Computed values

compound & space group & case & method & result \\
\hline
C18H18Bi2Br6S4 & P-1, no. 2 & - & r2SCAN+rVV10 & electron mass (at 21° from [1−1−1]) 0.67 m_e; electron mass (at 20° from [111]) 1.9 m_e; electron mass (at 18° from [01−1]) 31 m_e \\
MoCs2IO4F5 & Cmc21, no. 36 & - & r2SCAN & quadrupole coupling size (Mo) 10.2 MHz; highest NQR line (Mo) 2.92 MHz; field gradient Vzz (I) -72.7 ×10²¹ V/m²; field gradient's asymmetry (I) 0.52; quadrupole coupling size (I) 1209 MHz; highest NQR line (I) 346 MHz \\
Rb2SHI & P21/m, no. 11 & - & r2SCAN+rVV10 & quadrupole coupling size (S) 32.8 MHz; highest NQR line (S) 16.4 MHz; field gradient Vzz (I) -1.59 ×10²¹ V/m²; field gradient's asymmetry (I) 0.20; quadrupole coupling size (I) 26.5 MHz; highest NQR line (I) 7.87 MHz \\
Ru3UB2 & P6/mmm, no. 191 & - & r2SCAN & nearest neighbours (Ru–B) 2.17 Å; nearest neighbours (U–U) 2.98 Å \\
MnMg2Tl3Cl9 & P-3m1, no. 164 & - & r2SCAN+U+rVV10 & band centre from the valence band top (filled shells, Cl 3p) -1.96 eV \\
AuSb2As & Cm & - & r2SCAN & reflectance (450 nm) 77 %; reflectance (550 nm) 76 %; reflectance (633 nm) 72 %; reflectance (650 nm) 72 % \\
VMg3N3 & Cmcm, no. 63 & - & HSE06 & theoretical band gap 1.39 eV \\
HfScC & Pmmn, no. 59 & - & r2SCAN & mean Bader charge (Sc) 1.34 e; mean Bader charge (Hf) 1.02 e; mean Bader charge (C) -2.36 e \\
Ga12Pt7La2 & P-6, no. 174 & - & r2SCAN & elastic constant (C11) 177 GPa; elastic constant (C12) 91.0 GPa; elastic constant (C13) 96.1 GPa; elastic constant (C33) 210 GPa; elastic constant (C44) 35.9 GPa \\
VMgTlBr6 & C2, no. 5 & - & r2SCAN+U+rVV10 & hole mass (at 5° from the normal to the ab plane) 1.4 m_e; hole mass (at 5° from a) 2.2 m_e; hole mass (along b) 6.0 m_e \\
Al2Ga3Hf & Cmmm, no. 65 & - & r2SCAN & volume 16.7 Å³ per atom \\
C16H11FO4 & P-1, no. 2 & - & r2SCAN+rVV10 shifted to the HSE06 gap & refractive index at long wavelengths 1.85; electronic permittivity 3.41; refractive index at 589 nm 1.95; birefringence at long wavelengths 0.421; birefringence at 589 nm 0.573; Abbe number 7.4 \\
ZnAgIrLa2 & P21/m, no. 11 & - & r2SCAN & wavelength (dip in reflectance) 460 nm; reflectance (dip in reflectance) 46 % \\
Ga2RuLa & P21/m, no. 11 & - & r2SCAN & mean Bader charge (La) 1.33 e; mean Bader charge (Ru) -0.97 e; mean Bader charge (Ga) -0.18 e \\
Bi2YSbO8 & Cmmm, no. 65 & - & r2SCAN & field gradient Vzz (Sb) -5.59 ×10²¹ V/m²; field gradient's asymmetry (Sb) 0.16; quadrupole coupling size (Sb) 73.4 MHz; highest NQR line (Sb) 21.9 MHz \\
C12H26O2 & P21/c, no. 14 & - & r2SCAN+rVV10 & nearest neighbours (H–O) 0.98 Å; nearest neighbours (C–H) 1.09 Å \\
MnVP2O7 & C2 & - & r2SCAN+U & magnetic moment 0.18 μB per atom \\
Ir5Fe & P2/m, no. 10 & - & r2SCAN & bulk modulus 331 GPa \\
CaNF & C2/m, no. 12 & - & r2SCAN shifted to the HSE06 gap & refractive index at long wavelengths 1.82; electronic permittivity 3.33; refractive index at 589 nm 2.04; birefringence at long wavelengths 0.261; birefringence at 589 nm 0.512; onset of direct absorption at 1 per μm 2.22 eV \\
ZrPu2Rb2Se6 & C2/m, no. 12 & - & r2SCAN+rVV10 shifted to the HSE06 gap & refractive index at 589 nm (nearly perpendicular to the ab plane) 2.21; refractive index at 589 nm (at 4° from a) 2.73; refractive index at 589 nm (along b) 2.82 \\
BiSnLa2 & Cmcm, no. 63 & 119Sn nuclear gamma resonance (NGR) spectrum & r2SCAN+rVV10 & isomer shift against CaSnO3 or SnO2 (Sn) 2.00 mm/s; quadrupole splitting (Sn) 1.51 mm/s; field gradient Vzz (Sn) -18.2 ×10²¹ V/m²; field gradient's asymmetry (Sn) 0.08 \\
MnNi2GeO6 & R3, no. 146 & - & r2SCAN+U & nearest neighbours (Ge–O) 1.84 Å; nearest neighbours (Mn–O) 1.87 Å; nearest neighbours (Ni–O) 2.01 Å \\
In2RhCa & Cmcm, no. 63 & - & r2SCAN & states at the Fermi level 0.46 per eV per atom \\
Mg2Pt5Sn & Pbam & - & r2SCAN & permittivity at 633 nm (ε1) -14; permittivity at 633 nm (ε2) 36 \\
AgLaSe2 & P212121, no. 19 & - & r2SCAN+rVV10 & hydrostatic bulk modulus 49.1 GPa \\
PdRh3Sr2As4 & P-4m2, no. 115 & - & r2SCAN & reflectance (450 nm) 37 %; reflectance (550 nm) 47 %; reflectance (633 nm) 50 %; reflectance (650 nm) 53 % \\
Co3SrGe2 & P63/mmc, no. 194 & - & r2SCAN & width of hyperbolic range 0.06 eV; mean interband ε2 from 800 to 2500 nm 34 \\
TiCrLaO6 & P-31c, no. 163 & - & HSE06 & theoretical band gap 1.97 eV \\
Al2CaSrSi2 & P-3m1, no. 164 & - & r2SCAN & reflectance (450 nm) 44 %; reflectance (550 nm) 38 %; reflectance (633 nm) 28 %; reflectance (650 nm) 26 % \\
InIr2Ta2Sb & I-42d, no. 122 & - & r2SCAN & bulk over shear modulus 2.44; longitudinal sound speed 4.68 km/s; transverse sound speed 2.41 km/s; mean sound speed 2.70 km/s; Debye temperature 297 K; minimum lattice thermal conductivity 0.72 W/(m K) \\
Rb2BaPu2O7 & I4/mmm & - & r2SCAN & magnetic moment 0.00 μB per atom \\
UNi2Al3 & P6/mmm & - & r2SCAN & absorption of a small sphere in water (400 to 700 nm) 16 μm²/μm³; absorption of a small sphere in water (700 to 1350 nm) 5.3 μm²/μm³ \\